Computed values

crystal & symmetry & method & result \\
\hline
SiNCl & #29 & r²SCAN with spin-orbit coupling & r2SCAN spin splitting at the valence band maximum 7 meV; coefficient of the k-linear term in the valence-band-edge spin splitting calculated with r2SCAN 0.08 eV Å; r2SCAN Rashba fraction of the VBM spin texture 50 %; fraction of the valence-band-edge spin texture along a single axis (r2SCAN) 100 %; overall proportion of VBM spin polarization along one axis from r2SCAN 100 % \\
magnesium germanium phosphide & #122 & r²SCAN with spin-orbit coupling & r2SCAN spin splitting at the valence band maximum 0.000 meV; coefficient of the k-linear term in the valence-band-edge spin splitting calculated with r2SCAN 0.02 eV Å; r2SCAN Rashba fraction of the VBM spin texture 0.00 %; spin splitting at the bottom of the conduction band with the r2SCAN meta-GGA 0.000 meV; coefficient of the k-linear term in the conduction-band-edge spin splitting calculated with r2SCAN 0.05 eV Å \\
CdAlSbS & R3m & r²SCAN with spin-orbit coupling & r2SCAN spin splitting at the valence band maximum 0.000 meV; coefficient of the k-linear term in the valence-band-edge spin splitting calculated with r2SCAN 0.01 eV Å; r2SCAN Rashba fraction of the VBM spin texture 0.00 %; spin splitting at the bottom of the conduction band with the r2SCAN meta-GGA 0.000 meV; coefficient of the k-linear term in the conduction-band-edge spin splitting calculated with r2SCAN 0.17 eV Å \\
Tl$_2$SnP$_2$S$_6$ & #164 & r²SCAN with spin-orbit coupling & r2SCAN spin splitting at the valence band maximum 0.000 meV; coefficient of the k-linear term in the valence-band-edge spin splitting calculated with r2SCAN 0.00 eV Å; r2SCAN Rashba fraction of the VBM spin texture 0.00 %; spin splitting at the bottom of the conduction band with the r2SCAN meta-GGA 0.000 meV; coefficient of the k-linear term in the conduction-band-edge spin splitting calculated with r2SCAN 0.00 eV Å \\